{"formula": "KInVCl6", "sg": "P-31c, trigonal", "xc": "r2SCAN+U+rVV10", "site-averaged V spin moment (incl. induced contributions) [μ_B]": 3}
{"formula": "EuPd3B", "sg": "Pm-3m, cubic", "xc": "r2SCAN+U", "site-averaged Eu spin moment (incl. induced contributions) [μ_B]": 7.2}
{"formula": "double perovskite Sr2NiReO6", "xc": "r2SCAN", "site-averaged Ni spin moment (incl. induced contributions) [μ_B]": 1.98, "site-averaged Re spin moment (incl. induced contributions) [μ_B]": 1}
{"formula": "Ba3FeSbO7", "sg": "I4mm, tetragonal", "xc": "r2SCAN", "site-averaged Fe spin moment (incl. induced contributions) [μ_B]": 4.75}
{"formula": "MoO(PO4)", "sg": "Pnma, orthorhombic", "xc": "r2SCAN+U", "site-averaged Mo spin moment (incl. induced contributions) [μ_B]": 1}
{"formula": "BaGeRuO5", "sg": "C2/c, monoclinic", "xc": "r2SCAN", "site-averaged Ru spin moment (incl. induced contributions) [μ_B]": 1.27}
{"formula": "Y3Sc2", "sg": "R-3m", "xc": "r2SCAN", "site-averaged Sc spin moment (incl. induced contributions) [μ_B]": 1.12}
{"formula": "RbYVCl6", "sg": "P-31c, trigonal", "xc": "r2SCAN+U+rVV10", "site-averaged V spin moment (incl. induced contributions) [μ_B]": 3}
{"formula": "BaVTeO6", "sg": "P-31c, trigonal", "xc": "r2SCAN", "site-averaged V spin moment (incl. induced contributions) [μ_B]": 1}
{"formula": "Ba2ThTcO6", "sg": "Fm-3m, cubic", "xc": "r2SCAN", "site-averaged Tc spin moment (incl. induced contributions) [μ_B]": 2.95}
{"formula": "ZnNiScO4", "sg": "C2/c, monoclinic", "xc": "r2SCAN+U", "site-averaged Ni spin moment (incl. induced contributions) [μ_B]": 1}
{"formula": "LiWMoO3(PO4)2", "sg": "Cm", "xc": "r2SCAN+U", "site-averaged Mo spin moment (incl. induced contributions) [μ_B]": 1}
{"formula": "Gd2V2O7", "sg": "Fd-3m, cubic", "xc": "r2SCAN+U", "site-averaged Gd spin moment (incl. induced contributions) [μ_B]": 7, "site-averaged V spin moment (incl. induced contributions) [μ_B]": 1}
{"formula": "MgMn2Br6", "sg": "C2/m, monoclinic", "xc": "r2SCAN+U+rVV10", "site-averaged Mn spin moment (incl. induced contributions) [μ_B]": 5}
{"formula": "Gd2Be2GeO7", "sg": "P-421m", "xc": "r2SCAN", "site-averaged Gd spin moment (incl. induced contributions) [μ_B]": 7}
{"formula": "V4MoFe", "sg": "P4/mmm, tetragonal", "xc": "r2SCAN", "site-averaged Fe spin moment (incl. induced contributions) [μ_B]": 1.87}